At the PBEsol level, Sn substituting for Al (site 1 of 2) in TiNbAl2 in I-4m2 (1 in 18) shows a substitution energy E_sub of 0.20 eV.
At the PET-OMat-S (machine-learned potential) level, Cl_Te (site 1 of 4) in monoclinic Hg3Cd5Se4Te4 in Pm, no. 6 (sublattice concentration 1/8) shows a substitution energy E_sub of -0.77 eV.